DFT results

* CaMg$_2$AsSb in P3m1: PET-OMAD-S (machine-learned potential) energy of formation -0.82 eV/atom
* SrIr2O6 in P-31m: SevenNet-0 (machine-learned potential) energy of formation -1.31 eV/atom
* AgBC4P4 in P-43m: AM05 (remark: doubtful: it includes the strain energy of another functional's geometry) energy of formation 1.05 eV/atom
* Nb$_3$WC$_2$N$_2$ in Pmm2: r2SCAN energy of formation -0.68 eV/atom
* YAgTeSe in Cmm2: r2SCAN+SOC energy of formation -1.26 eV/atom
* K$_3$Ag$_3$BiP in R3m: r2SCAN energy of formation -0.36 eV/atom
* K$_4$TeSe in P4/mmm: PET-OMAD-S (machine-learned potential) energy of formation -1.04 eV/atom
* Pb$_3$SnSe$_4$ in C2/m: LDA energy of formation -0.48 eV/atom
* Ta$_2$Ni$_3$Rh in R$\bar{3}$m: r2SCAN energy of formation -0.27 eV/atom
* CsBiF$_4$ in P4/mmm: HSE06 energy of formation -2.59 eV/atom
* TaVPt6 in Cmmm: rSCAN (remark: doubtful: it includes the strain energy of another functional's geometry) energy of formation -0.63 eV/atom
* Ba2SrBi2 in P-3m1: r2SCAN energy of formation -1.11 eV/atom
* Sc$_2$Zn$_3$Ge in R$\bar{3}$m: r2SCAN+SOC energy of formation -0.45 eV/atom
* Sn$_2$BO$_3$Br in P321: r2SCAN energy of formation -1.74 eV/atom
* WZrSi$_2$ in Imm2: vdW-DF-cx (remark: doubtful: it includes the strain energy of another functional's geometry) energy of formation -0.24 eV/atom
* CaRuPb$_2$O$_6$ in R$\bar{3}$: revTPSS (remark: doubtful: it includes the strain energy of another functional's geometry) energy of formation -1.41 eV/atom